Simulation summary

- potassium phosphinate (KH$_2$PO$_2$) in No. 15, (0 1 0)-oriented surface, outermost layer 2 H, subsurface K, from the bulk band edges: HSE06 IP 6.69 eV
- Sc3AgN in I4/mcm, (101) surface, ending in N over Sc: r²SCAN work function 4.15 eV
- BiRhSe in No. 198, As replacing Se (As$_{Se}$): r²SCAN with HSE06 band edges charge-state transition level (0/-) referenced to the VBM 0.00 eV, charge-state transition level (0/-) under the CBM 0.70 eV
- InF3 in R-3c, Zn on In's site, in the growth that favours it most: r²SCAN with HSE06 band edges (remark: further charges may be stable) formation energy for E$_F$ in the middle of the band gap 0.65 eV
- NiV$_4$S$_8$(0 0 1) surface in No. 12, outermost layer 2 S, subsurface V: r²SCAN work function 5.67 eV
- monoclinic hafnium(IV) oxide, In–Y complex (In$_{Hf}$–Y$_{Hf}$): HSE06 metastable charge-state transition level (-/2-) referenced to the VBM 0.82 eV, metastable charge-state transition level (-/2-) under the CBM 4.86 eV
- lithium azide (LiN$_3$) in No. 12, H interstitial (H$_{i}$), in the growth that favours it most: r²SCAN with HSE06 band edges defect formation energy of the +1 charge state for E$_F$ at the valence band edge -0.11 eV, defect formation energy of the 0 charge state for E$_F$ at the valence band edge 1.97 eV, defect formation energy of the -1 charge state for E$_F$ at the valence band edge 5.00 eV
- V$_2$P$_4$S$_{13}$(0 1 1) surface in No. 2, outermost layer 2 S, subsurface 2 S and S: r²SCAN+rVV10 surface energy σ 0.26 J m-2